Formula & System & Method & Remark & Band velocity relative to the undoped band's (corrected for the array's band folding, at the Fermi surface) \\
\hline
MgZnO$_{2}$ in space group Pmc2₁ doped to 1.3×10²¹ cm⁻³ with Ce on the Mg sublattice (6.25% of sites) & ordered alloy, periodic array of neutral dopants, at the undoped r2SCAN lattice, no spin-orbit coupling & TASK on r2SCAN geometries & not checked against measurements; the mass is rough, as the band is strongly mixed & 0.87 \\